compound & space group & case & theory & remark & result \\
\hline
Mg2GeS4 & No. 62 & Li-on-Mg substitution, growth environment most conducive to this defect, lattice site 4c (0.23, 0.25, 0.5) & r2SCAN with HSE06 band edges & further charges may be stable & defect formation energy at the valence band maximum (q = +1) 0.47 eV; defect formation energy at the valence band maximum (q = -1) 1.90 eV \\
Ba3Al3As5 & No. 167 & vacant Ba site, growth environment most conducive to this defect, lattice site 12c (0, 0, 0.1) & r2SCAN+rVV10 with HSE06 band edges & - & defect formation energy at the valence band maximum (q = 0) 2.09 eV; defect formation energy at the valence band maximum (q = -1) 2.16 eV; defect formation energy at the valence band maximum (q = -2) 2.47 eV \\
RbLaW2O8 (rubidium lanthanum tungstate) & No. 12 & Zr-on-La substitution, under the most favorable growth conditions for the defect & r2SCAN with HSE06 band edges & further charges may be stable & defect formation energy at the valence band maximum (q = +1) -1.88 eV; defect formation energy at the valence band maximum (q = 0) 2.46 eV; defect formation energy at the valence band maximum (q = -1) 6.91 eV \\
Al4SiC4 & P63mc & Si vacancy, in the growth that favours it most & r2SCAN with HSE06 band edges & - & defect formation energy at the valence band maximum (q = +2) 3.24 eV; defect formation energy at the valence band maximum (q = +1) 4.33 eV; defect formation energy at the valence band maximum (q = -1) 7.31 eV; defect formation energy at the valence band maximum (q = -3) 9.54 eV; defect formation energy at the valence band maximum (q = -4) 11.27 eV \\